Calculated properties

Compound & Symmetry & Case & Theory & Remark & Result \\
\hline
amorphous GaZnO_x (Ga/Zn = 1/2) & - & O atom (bonded to 2 Ga and 1 Zn at 1.86 to 2.03 Å), quenched structure 6, no defects & r2SCAN with semicore states & such values missed their lab check; a learned potential made the glass & ¹⁷O quadrupolar coupling constant C_Q 5.72 MHz \\
reaction Si2Cl6* → 2 SiCl3* on Si-terminated PtSi(011) (axes b < a < c) precovered with 3.8 CH3 per nm² & - & slab cell with a surface area of 1.58 nm² & harmonic transition-state theory on RPBE//rev-vdW-DF2 & the path may rise further; only an estimate, as no saddle converged; may be too fast, as any rise to the separated fragments isn't counted; further bonds break past the saddle; the reactant is unbound in this method, so this means little & log10 of the forward rate constant in s⁻¹ at 200 °C -0.5; log10 of the forward rate constant in s⁻¹ at 300 °C 1.6; log10 of the forward rate constant in s⁻¹ at 400 °C 3.1 \\
wurtzite-phase Zn0.67Mg0.33O(0001) layer between two molybdenum (110) contacts held at the same potential & - & 8 cation planes thick, ordered alloy with zigzag chains of the minority cation, bcc Mo strained to the film, single domain & HSE06 band edges on the r2SCAN+rVV10 line-up & this method missed its lab check; the electrode is strained by up to 5.3%; an interface reacted; carriers spilled into the film in r2SCAN+rVV10, so barriers and fields reflect a pinned band edge, not the interface & electron Schottky barrier height with polarization pointing away from the interface -0.25 eV; φ_Bn at the interface where P points from the film into the electrode 0.38 eV; p-type SBH (polarization away from the interface) 3.70 eV; depth of the valence-band maximum below the electrode Fermi level (P toward the interface) 3.07 eV \\
Ta(NMe2)5 adsorbed on bare θ-TaN(0001), ending in Ta & - & coverage 1.12 per nm², reacted: split into TaC8H23N4 (on Ta), C2H6N (on Ta) and H (on Ta), 1 Ta-N and 1 C-H bonds opened & rev-vdW-DF2 & the same calculation in r2SCAN+rVV10 missed its lab check; the surface is metastable, as it has a lower form; other products may be lower & reactive chemisorption energy, gas-phase reference (negative = exothermic) -4.19 eV \\
NH3-assisted hydrolysis of the Si–N bond in the silicon nitride cluster model Si(NHSiH3)(OH)2-NHSiH3 in aqueous solution & - & 3 additional explicit H₂O, etchant at 1 mol L⁻¹, associative reaction path & ωB97M-V/SMD//B3LYP-D4 & this method missed its lab check & ΔE_elec of the product complex vs. separated reactants -73.6 kJ/mol \\
amorphous GeS2 & - & reaction Ge-S + H2 → Ge-H + H-S of one molecule with one Ge-S bond, at one 2.26 Å bond picked as typical, with the attacked Ge bonded to 4 S, and the leaving S to 2 Ge at an angle of 82° to the bond & r2SCAN+rVV10 & barely checked against measurements; a learned potential made the glass; probably about 0.2 eV too low, to judge by coupled cluster on molecules & relative TS energy ΔE_TS (w.r.t. the gas-phase reactant and guest-free glass) 2.09 eV; E_act with respect to the molecule's most favorable state next to the bond 1.87 eV \\
wz-AlN:Ca,Zr with 8.33% Ca and 8.33% Zr as percentages of all cation sites & - & Al40Ca4Zr4N48 SQS (one configuration), (0001) film strained biaxially by +2%, homogeneous +P to -P or reverse switching through the layered hexagonal structure & DFT (PBEsol) & the same calculation in r2SCAN+rVV10 missed its lab check; real films switch at far lower fields & forward-switching intrinsic E_c, from the steepest gradient of the energy–polarization path 20.0 MV/cm; E_c,int from the path's maximum slope, backward direction 19.2 MV/cm \\
niobium(III) nitride (NbN) & No. 225 & tensile axis ∥ [210], all other σ_ij = 0 & DFT (r2SCAN) & in r2SCAN the structure is unstable, or nearly so, even before it's strained & small-strain Young's modulus 292 GPa \\